| formula | symmetry | method | mean electron effective mass [m_e] |
|---|---|---|---|
| InGaNb2O8 | P2 | LAK | 1.71 |